Calculated properties

Crystal	Space group	Functional	Average distance from Li to its 2 nearest neighbors [Å]
LiAgGeO3	P2_12_12_1	hybrid DFT (HSE06)	1.967